First-principles data

We ran MS-PBEl on Zr3CuAu2Ga3Sn3 (P-1) (-3% biaxial strain in the (010) plane) and found that its density of states within about 0.4 eV of the Fermi level is 0.406 states/eV per atom. When TiAg2Au (I4/mmm) is calculated with MACE-MPA-0 (machine-learned potential), the shear modulus (Hill average) is 36.65 GPa, the Young's modulus (Hill average) is 99.08 GPa, the elastic constant C11 is 137.4 GPa, the elastic constant C12 is 103.3 GPa, the elastic constant C13 is 95.61 GPa and the elastic constant C33 is 139.6 GPa. We ran PBEsol on Rb2TeO2F4 (I4/m) (-1.6% uniaxial strain along [001]) and found that its lowest optical phonon at the zone centre (negative if imaginary) is 64.82 cm⁻¹, its mean electronic relative permittivity is 2.205, its long-wavelength refractive index (mean over directions) is 1.485 and its birefringence (extraordinary less ordinary index) is 0.046. We ran PBEsol+D3(BJ)-ATM on Al2Se5 (I4/m) (-0.5% biaxial strain in the (001) plane) and found that its volume is 22.0 Å³ per atom. We ran PBEsol on Pd3Cu2Ge (Cmmm) (remark: without LO-TO splitting) and found that its highest zone-center phonon is 227 cm⁻¹. We ran PET-OMat-S (machine-learned potential) on MgZn2Se2Te (Cmc2_1) and found that its volume is 26.7 Å³ per atom. When Ti6Cd2Cu (Fmmm) is calculated with MACE-MPA-0 (machine-learned potential), the bulk modulus is 106 GPa. When Ti2Pd2LiAg (Amm2) is calculated with r²SCAN+D3(BJ)-ATM, the volume is 15.4 Å³ per atom. When Al4Se3S3 (Cm) (-1% uniaxial strain along [001]) is calculated with r²SCAN+D3(BJ), the energy relative to the unstrained cell is 0.725 meV/atom and the uniaxial stress, positive in tension is -1.101 GPa. We ran HSE06 on nickel monoaluminide (Pmmn) and found that its lowest optical phonon at the zone centre (negative if imaginary) is 117.7 cm⁻¹. When CsRbPb2STe2 (Cm) (+5.4% shear strain between [001] and [010]) is calculated with r²SCAN (remark: without LO-TO splitting), the highest zone-center phonon is 228 cm⁻¹. When ZrMo2O8 (Pmn21) is calculated with B1WC, the calculated smallest direct gap is 4.698 eV. We ran HSE06 on RuAl7 (P4/mmm) and found that its calculated band gap is 0.00 eV. When V6TaMo (P4/mmm) is calculated with optB88-vdW, the density of states within about 0.2 eV of the Fermi level is 1.642 states/eV per atom. When Mo2PtCo (Pmm2) is calculated with EAM (force field), the volume is 14.8 Å³ per atom. We ran r²SCAN on TiRh2Sn (I4/mmm) and found that its volume is 15.5 Å³ per atom.